vdW-DF3-opt2 predicts that Zn6S5Te in C2 has a hole effective mass (harmonic mean over directions) of 0.323 m0.
DFT (LDA) gives RbNa2AsCl6 in R-3 (remark: doubtful) a hole effective mass (harmonic mean over directions) of 5.601 m0.
DFT (LDA) gives Cs2Cd2OSe2 in C2/m a hole effective mass (harmonic mean over directions) of 0.597 m0.
r2SCAN+D3(BJ) gives a sheet of WMo2S5Te in Cm (1 layer) (remark: doubtful) a hole effective mass (harmonic mean over directions) of 3.148 m0.
mTASK gives Na2PtS2 in Immm a hole effective mass (harmonic mean over directions) of 1.314 m0.
DFT (LDA) gives SrAgO2 in C2/m a hole effective mass (harmonic mean over directions) of 0.637 m0.
DFT (LDA) gives AlZrTaO6 in P4_2nm a hole effective mass (harmonic mean over directions) of 1.870 m0.
DFT-PBEsol gives Sb2Te2O7 in C2/m (remark: doubtful: two programs disagree under PBEsol) a hole effective mass (harmonic mean over directions) of 1.775 m0.